melt-quenched amorphous Si0.35Ta0.33Y0.32Ox / a learned potential / density 5.144 g/cm³ / number density 71.58 atoms/nm³ / mean coordination of the cations 5.409
melt-quenched amorphous Al0.39Hf0.33Zr0.28Ox / r²SCAN with HSE06's shift (remark: a learned potential made the glass) / calculated Tauc gap 5.41 eV / refractive index at 633 nm 1.976
amorphous Al54Ge46 oxide / r²SCAN+rVV10 (remark: a learned potential made the glass) / density 3.864 g/cm³ / Young's modulus 113 GPa / mean coordination of the cations 4.57 / mean bond length 1.806 Å / formation energy -2.44 eV/atom
melt-quenched amorphous In0.44Zn0.22Mg0.19Sn0.15Ox / r²SCAN+rVV10 (remark: a learned potential made the glass) / density 6.049 g/cm³ / Young's modulus 113 GPa / mean coordination of the cations 5.19 / mean bond length 2.092 Å / formation energy -1.91 eV/atom
melt-quenched amorphous Hf0.28Zn0.14Te0.58Ox / r²SCAN+rVV10 (remark: a learned potential made the glass) / density 6.256 g/cm³ / Young's modulus 61.1 GPa / mean coordination of the cations 4.63 / mean bond length 2.009 Å / formation energy -1.91 eV/atom
amorphous B61Zn39 oxide / r²SCAN (remark: a learned potential made the glass) / static dielectric constant 7.29
amorphous As31Ge18S43.9Te7.1 / a learned potential / density 3.449 g/cm³ / number density 34.92 atoms/nm³ / mean coordination 2.683
amorphous Si88Ba12 oxynitride with 55% N / r²SCAN+rVV10 (remark: a learned potential made the glass) / density 3.198 g/cm³ / Young's modulus 126 GPa / mean coordination of the cations 4.43 / mean bond length 1.957 Å / formation energy -1.89 eV/atom
amorphous Al53Mg47 oxynitride with 7% N / r²SCAN+rVV10 (remark: a learned potential made the glass) / density 2.975 g/cm³ / Young's modulus 145 GPa / mean coordination of the cations 4.49 / mean bond length 1.915 Å / formation energy -2.93 eV/atom
melt-quenched amorphous indium zinc oxide (In0.76Zn0.24O1.38) / r²SCAN with HSE06's shift (remark: a learned potential made the glass) / refractive index at 633 nm 2.162
melt-quenched amorphous Si–C–O–H (58 at.% Si, 19 at.% C, 7 at.% O and 16 at.% H, mass density 2.457 g cm⁻³) / r²SCAN+rVV10 (remark: a learned potential made the glass) / pressure -0.74 GPa
melt-quenched amorphous TaTiPbOx (Ta:Ti:Pb = 81:13:6) / r²SCAN (remark: a learned potential made the glass) / static dielectric constant 20.6
melt-quenched amorphous As–Sb–Se (14 at.% As, 26 at.% Sb and 60 at.% Se) / r²SCAN with HSE06's shift (remark: a learned potential made the glass; this method failed a lab check: Tauc gap, between like materials) / calculated Tauc gap 1.37 eV
melt-quenched amorphous Si–As–Se (12 at.% Si, 29 at.% As and 59 at.% Se) / r²SCAN (remark: a learned potential made the glass) / static dielectric constant 8.22
melt-quenched amorphous Ge–Sb–Te (32 at.% Ge, 21 at.% Sb and 47 at.% Te) / HSE06 (remark: a learned potential made the glass) / calculated gap without tail states 1.22 eV
melt-quenched amorphous In-Ga-O (cation ratio In:Ga = 68:32) / r²SCAN with HSE06's shift (remark: a learned potential made the glass) / refractive index at 633 nm 2.077
melt-quenched amorphous Hf0.6Si0.21Ti0.1Ba0.09Ox / r²SCAN+rVV10 (remark: a learned potential made the glass) / density 6.869 g/cm³ / Young's modulus 108 GPa / mean coordination of the cations 5.90 / mean bond length 2.115 Å / formation energy -3.49 eV/atom
melt-quenched amorphous ZnMgOx (Zn:Mg = 71:29) / r²SCAN (remark: a learned potential made the glass) / static dielectric constant 11.6
melt-quenched amorphous In0.66Sn0.23Zr0.11Ox / r²SCAN (remark: a learned potential made the glass) / static dielectric constant 17.6
melt-quenched amorphous Al0.5Zr0.5Ox / r²SCAN (remark: a learned potential made the glass) / static dielectric constant 15.9
melt-quenched amorphous AlLaOx (Al:La = 55:45) / r²SCAN+rVV10 (remark: a learned potential made the glass) / density 4.795 g/cm³ / Young's modulus 97.5 GPa / mean coordination of the cations 5.47 / mean bond length 2.189 Å / formation energy -3.48 eV/atom
melt-quenched amorphous Ge–As–Te–Se (22 at.% Ge, 27 at.% As, 9 at.% Te and 42 at.% Se) / r²SCAN with HSE06's shift (remark: a learned potential made the glass; this method failed a lab check: Tauc gap, between like materials) / calculated Tauc gap 1.13 eV
amorphous Mg45Si39B16 oxynitride with 44% N / r²SCAN with HSE06's shift (remark: a learned potential made the glass) / calculated Tauc gap 4.91 eV / refractive index at 633 nm 1.771
amorphous Ta64Si36 oxide / r²SCAN with HSE06's shift (remark: a learned potential made the glass) / calculated Tauc gap 4.96 eV / refractive index at 633 nm 1.861